compound & symmetry & functional & remark & result \\
\hline
C12H10CdCl2N6S2 & P2/c & r2SCAN+rVV10 & - & electron mass (along c) 1.3 m_e; electron mass (along b) 4.2 m_e \\
InCrF$_6$ & R$\bar{3}$, #148 & r2SCAN+U shifted to the HSE06 gap & - & refractive index at long wavelengths 1.52; electronic permittivity 2.31; refractive index at 589 nm 1.53; birefringence at long wavelengths 0.006; birefringence at 589 nm 0.006; Abbe number 65 \\
Hf$_2$Co$_3$Al & P6$_3$/mmc, #194 & r²SCAN & - & hydrostatic bulk modulus 159 GPa \\
MgPt7Ge2 & I4/mmm & r²SCAN & metallic, and in good metals electrons carry most of the heat & bulk over shear modulus 3.36; longitudinal sound speed 4.20 km/s; transverse sound speed 1.94 km/s; mean sound speed 2.18 km/s; Debye temperature 258 K; minimum lattice thermal conductivity 0.71 W/(m K) \\